1. the product complex of the gas-phase ligand exchange NbCl5 + Ga(CH3)3 → Nb(CH3)Cl4 + Ga(CH3)2Cl, singlet: ωB97X-D3(BJ) Nb-Cl distance (bond that the reaction breaks) 2.59 Å, Nb-Cl Mayer bond order (bond that the reaction breaks) 0.62, Ga-C distance (bond that the reaction breaks) 3.74 Å, Ga-C Mayer bond order (bond that the reaction breaks) 0.00, Nb-C distance (bond that the reaction forms) 2.15 Å, Nb-C Mayer bond order (bond that the reaction forms) 1.12